When a free-standing (101) slab of tetragonal (P42/nmc) Hf₀.₅Zr₀.₅O₂ with 5 cation layers (3.6 x 3.6 x 5.2 Å reference cell for hkl, interleaved Hf and Zr planes, top and bottom surfaces each with 2 H₂O adsorbed per 45 Å² cell) is calculated with r2SCAN+rVV10 (remark: not checked against measurements; it may have no barrier to the lower form; only metastable), the surface stress σ_s parallel to the 7.16 Å side of the cell (+ tensile, − compressive) is 1.92 N/m, the τ_⊥ (surface stress normal to the 7.16 Å cell edge, tension positive) is 1.31 N/m and the magnitude of the surface shear stress along the 7.16 Å cell edge is 0.65 N/m.
When interstitial Pd (Pdᵢ) in indium arsenide (InAs) (each chemical potential set to the energy per atom of the pure element) is calculated with hybrid DFT (HSE06) (remark: a lower state may be missing; a hybrid suits this metal reservoir poorly; not checked against measurements), the defect formation energy E^f for a mid-gap Fermi level is 0.48 eV, the equilibrium charge state for a mid-gap Fermi level is 0.00 e, the formation energy (charge +1, Fermi level at VBM) is 0.41 eV and the formation energy (charge 0, Fermi level at VBM) is 0.48 eV.
When the reaction O-H* + HfCp(NMe2)3 → O-Hf(NMe2)3* + CpH (first ligand exchange) on hydroxylated monoclinic HfO₂(1̄11) with 2.3 terminal and 2.3 bridging OH/nm² (surface supercell of 1.31 nm²) is calculated with r2SCAN+rVV10 (remark: not checked against measurements), the binding energy before reaction (negative if bound) is -1.25 eV, the net reaction energy including product desorption, from separated reactants to separated products is -2.63 eV, the energy change from separated reactants to products still adsorbed on the surface is -3.15 eV and the energy needed to release the adsorbed product into the gas phase is 0.52 eV.
We ran r2SCAN+rVV10 on a slab of GaN(0001) passivated with OH on ¾ of its uppermost Ga atoms and H₂O on the remaining ¼, after one-for-one replacement of OH by Cl to a coverage of 5.7 Cl/nm² (cell area 1.05 nm²) (remark: a rebuilt layer, which a real surface needn't reach; the polar slab has an unscreened field; the starting surface has a lower form) and found that its mean q_Bader(Ga) before modification, lifted surface Ga bonded to 1 added Cl atoms is 1.74 e and its mean net Bader charge after modification, lifted surface Ga atoms bonded to 1 added Cl atoms is 1.90 e.
When the etch step *ReBr + *Br → ReBr2(g) (the Re is an adatom, and takes Br from the terrace) on Re(0001) with 1.0 Br per nm² on its terrace (1.05 nm² cell) is calculated with transition-state theory on RPBE//r2SCAN+rVV10 (remark: not checked against measurements; a higher saddle may lie on the way; the products lie above the transition state), the base-10 logarithm of the rate constant over the barrier, in s⁻¹, at 25 °C is -2.7, the base-10 logarithm of the rate constant over the barrier, in s⁻¹, at 250 °C is 3.9 and the base-10 logarithm of the rate constant over the barrier, in s⁻¹, at 600 °C is 7.5.
We ran PBE0-D3(BJ)//ωB97X-D3(BJ) on the gas-phase silylation Cu(P(CH3)3)Cp + SiH4 → Cu(P(CH3)3)(SiH3) + CpH (remark: not checked against measurements) and found that its ΔH_r(T = 298 K) is 72.7 kJ/mol.
We ran DFT-LDA on monoclinic P21/c HfO₂ with 3.12% cation-site Mg doping and 1.56% of O sites vacant for charge compensation (epitaxially strained to the (111) plane of the polar phase at +1% biaxial strain, in its own lowest-energy orientation, single Hf₃₁MgO₆₃ SQS) (remark: not checked against measurements) and found that its calculated bandgap energy (counting any defect levels) is 3.76 eV.
We ran DFT (r2SCAN) on interstitial N next to interstitial N in 4H-SiC (P63mc) (4H polytype, charge 0, C1 symmetry, atom: the defect's N with the longer distance to its nearest C, with 2 C and 1 Si as neighbours) and found that its single-atom spring constant k_max along the stiffest direction with all other atoms clamped is 62.5 eV/Å², its on-site IFC (intermediate axis, other atoms fixed) is 30.6 eV/Å² and its on-site IFC (softest axis, other atoms fixed) is 6.29 eV/Å².
We ran LAK + Boltzmann transport with a constant relaxation time on Sn₂PdCa (#63) (r2SCAN cell and atomic positions, with b > c > a) (remark: the same calculation in r2SCAN missed its lab check on Hall coefficients for a constant mean free path; a component's sign depends on the scattering that is assumed) and found that its weak-field ordinary Hall coefficient at 295 K with the magnetic field along the a axis is 2.39 ×10⁻¹⁰ m³/C, its weak-field ordinary Hall coefficient at 295 K with the magnetic field along the b axis is 4.39 ×10⁻¹⁰ m³/C, its ordinary weak-field Hall coefficient at 295 K with the field along the c axis (negative for electron-like carriers) is 4.96 ×10⁻¹⁰ m³/C and its ordinary ⟨R_H⟩ (295 K, B → 0, orientation average) is 3.91 ×10⁻¹⁰ m³/C.
When gas-phase ligand exchange between SiCl(CH₃)₃ and BH₃ to form SiHCl(CH₃)₂ and BH₂CH₃ is calculated with transition-state theory with Eckart tunneling on ωB97M-V//ωB97X-D3(BJ) (remark: not checked against measurements), the log10 of the reaction efficiency k/k_coll at 100 °C in the high-pressure limit is -12.3, the log10 of the reaction efficiency k/k_coll at 200 °C in the high-pressure limit is -10.8, the log10 of the reaction efficiency k/k_coll at 300 °C in the high-pressure limit is -9.7 and the log10 of the reaction efficiency k/k_coll at 400 °C in the high-pressure limit is -9.0.
When an O atom (neighbours In at 2.11 Å (which has 5 O), In at 2.12 Å (5 O), In at 2.13 Å (6 O), Zn at 2.15 Å (4 O); 2.58 Å from the defect) at an O vacancy holding one H (charge +1; as H on metal; the missing O was bonded to 3 In and 1 Zn; nearest metals Zn at 1.9 Å, In at 2.1 Å, In at 2.2 Å, In at 2.4 Å and In at 3.6 Å) in In-Ga-Zn oxide (amorphous, 4:1:1 metal atomic ratio) is calculated with HSE06 on r2SCAN geometries (remark: such values missed their lab check; a learned potential made the glass), the electric quadrupole coupling constant C_Q of the O-17 nucleus is 3.10 MHz and the asymmetry parameter η of the electric field gradient tensor is 0.58.
We ran r2SCAN+rVV10 on the band of the bend of CH bonded to two C and Ru (mixed with the C-C stretch of CH bonded to two C and Ru; the 2nd highest in wavenumber of 7 such; one mode per cell) at the reacting site after the step aniline → NHPh* + H* (aniline dissociates at a bond to H) on bare Ru(0001) surface (simulation cell of 1.0 nm²) (remark: such values missed their lab check in r2SCAN+rVV10; the product may have lower forms) and found that its band position (harmonic approximation) is 1379 1/cm and its harmonic frequency of the deuterated isotopologue (D replacing H) is 1228 1/cm.